{"formula": "isolated neutral He–Sr atom pair", "case": "energetically lowest electronic state obtained", "xc": "scalar-relativistic r²SCAN", "HOMO energy at 0.07 Å [eV]": -3.21, "HOMO energy at 0.1 Å [eV]": -3.09, "HOMO energy at 0.125 Å [eV]": -3.55, "HOMO energy at 0.15 Å [eV]": -3.54, "HOMO energy at 0.2 Å [eV]": -3.74, "HOMO energy at 0.25 Å [eV]": -3.89}
{"formula": "elementary step TiI4* + AlI2* → AlI3* + TiI3* on the Al-terminated (110) surface of γ-TiAl", "xc": "r²SCAN+rVV10//rev-vdW-DF2", "remark": "the same calculation in rev-vdW-DF2 missed its lab check; the energy of spin polarization is rev-vdW-DF2's; an adsorbed state has a lower form, perhaps behind a barrier; the path may rise further; a lower minimum lies just before the saddle; only an estimate, as no saddle converged; the slab's lower magnetic state isn't used; a reactant or product has no intact minimum; further bonds break past the saddle", "activation energy Ea (reference: reactants adsorbed separately) [eV]": 0.03}
{"formula": "reaction Ru(EtCp)2(g) + Al(C2H5)3(g) → RuAl(s) + 2 cyclo[C(CHCH3)CHCHCHCH](g) + 3/2 C2H4(g) + 3/2 C2H6(g) + H2(g)", "xc": "ωB97M(2) with measured sublimation enthalpies and rev-vdW-DF2's formation energy of the solid", "remark": "the same calculation in ωB97M-V missed its lab check", "reaction enthalpy ΔH at T = 298 K [eV]": 2.26}
{"formula": "Sn", "sg": "I41/amd, tetragonal", "case": "shear displacement by [10-1] across the (101) plane", "xc": "LDA on r²SCAN geometries", "remark": "not checked against measurements", "unstable stacking energy, atoms relaxed only perpendicular to the fault plane [mJ/m²]": 374}
{"formula": "Cu monomer on Mo(110) with a quarter of the first-layer atoms replaced by Ag", "xc": "r²SCAN+rVV10", "remark": "the added element's arrangement is assumed", "d_min(adatom–Mo) at the lowest-energy adsorption site [angstrom]": 2.55, "zad − z_top(clean) at the lowest-energy site [angstrom]": 1.41, "Bader charge at the lowest-energy site [e]": -0.25, "magnitude of the adatom's Hirshfeld magnetic moment (spin only) at the lowest-energy site [μB]": 0.00}
{"formula": "a single W adatom on Ta(110) with In in a quarter of its top layer", "xc": "transition-state theory on r²SCAN+rVV10", "remark": "not checked against measurements; a lower route may have been missed; probably depends on the cell's size; the added element's arrangement is assumed", "k_hop per path along the easiest direction (T = 25 °C) [s⁻¹]": 3.4e-16, "k_hop per path along the easiest direction (T = 100 °C) [s⁻¹]": 1.4e-10, "k_hop per path along the easiest direction (T = 250 °C) [s⁻¹]": 0.00033, "k_hop per path along the easiest direction (T = 400 °C) [s⁻¹]": 1.2}
{"formula": "a-InGaZnO4 (cooling rate 3 K/ps)", "case": "Ga atom (neighbours O at 1.79, 1.80 and 1.85 Å; H at 1.68 Å; nearest metal Zn at 2.96 Å; 1.64 Å from the defect) at an O vacancy holding one H (charge +1; as H on metal; the missing O was bonded to 2 In, 1 Ga and 1 Zn; nearest metals Ga at 1.6 Å, Zn at 2.0 Å, In at 2.2 Å, In at 2.6 Å and Zn at 3.3 Å)", "xc": "HSE06 on r²SCAN geometries", "remark": "such values missed their lab check; a learned potential made the glass", "⁷¹Ga NMR quadrupolar coupling parameter C_Q [MHz]": 22.9, "asymmetry ηQ of the quadrupole coupling tensor": 0.81}
{"formula": "bare (0001)-oriented ruthenium surface", "case": "N atom (in C2H6N; bonded to 2 C, and to Ru of the surface) of reacted W(NtBu)2(NMe2)2 (split into C10H24N3W (on Ru) and C2H6N (on Ru)), coverage = 0.63/nm2", "xc": "RPBE ΔSCF on r²SCAN+rVV10 geometries", "remark": "not checked against measurements; other products may be lower", "core-level N 1s binding-energy shift (relative to N bonded to 2 C and W in gaseous W(NtBu)2(NMe2)2, after adding the adsorbate-free surface's work function) [eV]": -0.93}